Formula, Symmetry, System, Theory, Computed min. direct gap [eV]
O3ScY, P21/m, -, r²SCAN, 4.757
NaS, P-6m2, -, DD-RSH-CAM, 3.660
CsLi2RbS2, P4mm, -, HSE12, 4.114
Al2C2Ca, P-3m1, pressure: 8 GPa, PBEsol+D3(BJ), 1.857